Computed values

orthorhombic AlPt2Mn (space group Cmmm, no. 65) (+3% biaxial strain in the (010) plane, other dimensions held) was studied in PBEsol (remark: not the ground state; doubtful), where its magnetocrystalline anisotropy (positive for an easy axis) equals -0.137 meV/atom and its magnetocrystalline anisotropy per volume (positive for an easy axis) equals -1.458 MJ/m³.
tetragonal Ni4FeMn3 (space group P4/mmm, no. 123) was studied in r2SCAN, where its density of states within about 0.2 eV of the Fermi level equals 0.608 states/eV per atom, its spin polarisation near the Fermi level equals -52.15 %, its largest spin moment on one atom equals 3.817 μB and its orbital moment of the most magnetic element equals 0.007 μB.
Within r2SCAN, rhombohedral Al2Ti5C3 (space group R-3m, no. 166) (+2% biaxial strain in the (11-20) plane) is found to have a density of states within about 0.2 eV of the Fermi level of 0.325 states/eV per atom, an energy relative to the unstrained cell of 11.51 meV/atom and a mean in-plane stress, positive in tension of 6.775 GPa.
tetragonal K2TeO2F4 (space group I4/m, no. 87) was studied in HSE06, where its calculated band gap equals 5.5 eV.
Within PET-OMat-S+D3(BJ) (machine-learned potential), Sc5AlN6 (space group P4/mmm) is found to have an energy of formation of -2.0 eV per atom.
Within r2SCAN, monoclinic NiPt2Rh3 (space group C2/m, no. 12) is found to have a calculated band gap of 0.0 eV.
Within PBEsol, Ag7Al (space group P-1) (remark: without LO-TO splitting) is found to have a top optical phonon of 206 cm⁻¹.
tetragonal AlMn2 (space group I4/mmm, no. 139) (-1% biaxial strain in the (110) plane) was studied in optPBE-vdW, where its density of states within about 0.2 eV of the Fermi level equals 0.950 states/eV per atom, its mean Fermi velocity equals 2.124 10⁵ m/s, its energy relative to the unstrained cell equals 3.085 meV/atom and its mean in-plane stress, positive in tension equals -4.280 GPa.